DFT results

Y(SeO4)Cl (space group C2/m) / r²SCAN / mean Bader basin volume (Y): 12.5 Å³ / mean Bader basin volume (Se): 8.1 Å³ / mean Bader basin volume (Cl): 28.9 Å³ / mean Bader basin volume (O): 15.4 Å³
Sr3SbAs2 (space group P-62m, #189) / r2SCAN + spin-orbit coupling / r2SCAN gap with the coupling: 0.00 eV
Ca3SbP (space group C2/m) / r2SCAN+rVV10 shifted to the HSE06 gap / theoretical onset above band gap: 0.60 eV / onset of direct absorption at 10 per μm: 2.34 eV / direct absorption at 589 nm: 1.7 per μm / efficiency of an ideal solar cell 0.5 μm thick by direct absorption: 19.2 %
LaY2Mg (space group Immm, #71) / r²SCAN / mean Bader basin volume (La): 34.4 Å³ / mean Bader basin volume (Y): 30.9 Å³ / mean Bader basin volume (Mg): 31.8 Å³
Cs2TaBr2Cl4 (space group I4/mmm) / r2SCAN+rVV10 / electron effective mass: 2.60 m_e
C4H6LiN3O6 (space group P-1, #2) / r2SCAN+rVV10 / electrons per atom (filled shells, C 2p): 2.3 / band centre from the valence band top (filled shells, C 2p): -5.51 eV / electrons per atom (filled shells, O 2p): 4.8 / band centre from the valence band top (filled shells, O 2p): -2.78 eV / electrons per atom (filled shells, N 2p): 3.3 / band centre from the valence band top (filled shells, N 2p): -4.15 eV
Na2Al2As3 (space group P21/c) / r²SCAN / distance to the next valence band: 0.00 eV
Y5In2Ga (space group Pbam, #55) / r²SCAN / interband ε2 (3 eV): 11 / interband ε2 (5 eV): 5.8
CaNi4AsP2 (space group P4/mmm, #123) / r²SCAN / unscreened plasma energy of free electrons: 4.57 eV / least unscreened plasma energy over polarisations: 3.82 eV / lowest plasmon: 19.23 eV / plasmonic quality −ε1/ε2 at 633 nm: 0.01 / sunlight absorbed by an opaque piece: 45 % / daylight through a 10 nm film: 39 %
CeMn2GaO6 (space group R3, #146) / r2SCAN+U / magnetic moment: 0.9 μB/atom
Y3Zn2Si4 (space group C2/m) / r²SCAN / permittivity at 633 nm (ε1): 2.8 / permittivity at 633 nm (ε2): 25
La5Fe2 (space group C2/c, #15) / r²SCAN / field gradient Vzz (Fe): 3.78 ×10²¹ V/m² / field gradient's asymmetry (Fe): 0.29